First-principles data

Within DFT-PBEsol, a (10-11) film of YSi2 (about 8 Å thick, with Ge for the outermost Si) is found to have an avg. NN distance r_NN of 2.567 Å, a geometric thickness (center to center of the outermost atoms) of 6.570 Å and a nearest-neighbour separation between a substitutional atom and the host film of 2.434 Å. Within DFT-r2SCAN, the Pt₃GeBi₅(101̄0) surface (#157) (t_film = 5.7 Å) is found to have an avg. NN distance r_NN of 2.598 Å, a separation of the film's two opposite outermost atomic planes of 3.580 Å and a minimum interatomic distance of 2.439 Å. Within DFT-r2SCAN, the (010) surface of MgCdTe2 (C2/m) (8.4 Å film) is found to have an avg. NN distance r_NN of 2.792 Å, a separation of the film's two opposite outermost atomic planes of 7.149 Å and a minimum interatomic distance of 2.737 Å. A (110)-oriented film of Mg₂Sc₂MnS₆ (approximately 10 Å thick, indexed in the ordered unit cell, with Te on the outermost S sites) was studied in DFT-PBEsol, where its avg. NN distance r_NN equals 2.483 Å, its geometric thickness (center to center of the outermost atoms) equals 10.83 Å and its nearest-neighbour separation between a substitutional atom and the host film equals 2.757 Å. the WTiO₄(010) surface (#18) (t_film = 9.9 Å) was studied in DFT-r2SCAN, where its avg. NN distance r_NN equals 1.873 Å, its separation of the film's two opposite outermost atomic planes equals 9.293 Å and its minimum interatomic distance equals 1.771 Å. Within DFT-HSE06, the Ra₂PbTeO₆(110) surface (#225) (t_film = 6.2 Å) is found to have an avg. NN distance r_NN of 2.114 Å, a separation of the film's two opposite outermost atomic planes of 4.771 Å and a minimum interatomic distance of 1.862 Å. the MnCo₃B₂(110) surface (#42) (t_film = 3.6 Å) was studied in DFT-r2SCAN, where its avg. NN distance r_NN equals 1.965 Å, its separation of the film's two opposite outermost atomic planes equals 2.421 Å and its minimum interatomic distance equals 1.786 Å. Within DFT-r2SCAN, the (10-10) surface of HfTiGe (P-62m) (12.1 Å film) is found to have an avg. NN distance r_NN of 2.658 Å, a separation of the film's two opposite outermost atomic planes of 10.64 Å and a minimum interatomic distance of 2.570 Å. the Sr(111) surface (#229) (t_film = 10.8 Å) was studied in DFT-r2SCAN, where its avg. NN distance r_NN equals 4.035 Å, its separation of the film's two opposite outermost atomic planes equals 9.628 Å and its minimum interatomic distance equals 4.013 Å. Within DFT-r2SCAN, the Ag₂Cu₂TeO₆(010) surface (#12) (t_film = 8.8 Å) (remark: not the ground state) is found to have an avg. NN distance r_NN of 2.024 Å, a separation of the film's two opposite outermost atomic planes of 6.923 Å and a minimum interatomic distance of 1.923 Å. the La₂C₂O(010) surface (#15) (t_film = 6.4 Å) was studied in DFT-PBEsol, where its avg. NN distance r_NN equals 1.945 Å, its separation of the film's two opposite outermost atomic planes equals 4.385 Å and its minimum interatomic distance equals 1.290 Å. Within DFT-r2SCAN, the Ti₆WAl₅(010) surface (#65) (t_film = 18.5 Å) is found to have an avg. NN distance r_NN of 2.750 Å, a separation of the film's two opposite outermost atomic planes of 16.61 Å and a minimum interatomic distance of 2.686 Å. Within DFT-r2SCAN, the (110) surface of Ir5Pt (P4/mmm) (3.8 Å film) is found to have an avg. NN distance r_NN of 2.585 Å, a separation of the film's two opposite outermost atomic planes of 1.924 Å and a minimum interatomic distance of 2.562 Å. The (10-11) surface of Co4Pd (R-3m) (4.4 Å film) was studied in DFT-PBEsol, where its avg. NN distance r_NN equals 2.341 Å, its separation of the film's two opposite outermost atomic planes equals 3.396 Å and its minimum interatomic distance equals 2.267 Å. the K2NiF4-type Ca₂SiO₄(100) surface (t_film = 8.9 Å) was studied in DFT-HSE06, where its avg. NN distance r_NN equals 1.928 Å, its separation of the film's two opposite outermost atomic planes equals 7.309 Å and its minimum interatomic distance equals 1.702 Å. Within r2SCAN+rVV10, a two-dimensional (2D) nanosheet of CoCl₃ (#12) (1 layer thick) is found to have an avg. NN distance r_NN of 2.239 Å, a geometric thickness (center to center of the outermost atoms) of 2.531 Å and an a-axis lattice constant of 5.723 Å. Within DFT-r2SCAN, the orthorhombic PdSi(110) surface (t_film = 5.8 Å) is found to have an avg. NN distance r_NN of 2.340 Å, a separation of the film's two opposite outermost atomic planes of 4.967 Å and a minimum interatomic distance of 2.285 Å. Within DFT-r2SCAN, the PbTe₂(001) surface (#58) (t_film = 11.8 Å) is found to have an avg. NN distance r_NN of 2.891 Å, a separation of the film's two opposite outermost atomic planes of 9.431 Å and a minimum interatomic distance of 2.743 Å. the γ-LiFeO₂(001) surface (#141) (t_film = 8.1 Å) was studied in DFT-r2SCAN, where its avg. NN distance r_NN equals 2.008 Å, its separation of the film's two opposite outermost atomic planes equals 6.638 Å and its minimum interatomic distance equals 1.952 Å. the Cs₂Tl₃Cl₅(100) surface (#12) (t_film = 20.0 Å) was studied in DFT-HSE06, where its avg. NN distance r_NN equals 3.160 Å, its separation of the film's two opposite outermost atomic planes equals 18.79 Å and its minimum interatomic distance equals 2.933 Å. Within DFT-PBEsol, the (311) surface of gamma′-Ni3Al (Pm-3m) (6.4 Å film) is found to have an avg. NN distance r_NN of 2.398 Å, a separation of the film's two opposite outermost atomic planes of 5.109 Å and a minimum interatomic distance of 2.380 Å. Within DFT-r2SCAN, the MgLaNiAl(110) surface (#36) (t_film = 4.0 Å) is found to have an avg. NN distance r_NN of 2.461 Å, a separation of the film's two opposite outermost atomic planes of 3.056 Å and a minimum interatomic distance of 2.348 Å. the Cu₂Ge(001) surface (#129) (t_film = 11.9 Å) was studied in DFT-r2SCAN, where its avg. NN distance r_NN equals 2.501 Å, its separation of the film's two opposite outermost atomic planes equals 9.607 Å and its minimum interatomic distance equals 2.417 Å. the TiNb₃CN₃(112̄0) surface (#160) (t_film = 6.2 Å) was studied in DFT-r2SCAN, where its avg. NN distance r_NN equals 2.023 Å, its separation of the film's two opposite outermost atomic planes equals 4.926 Å and its minimum interatomic distance equals 1.920 Å.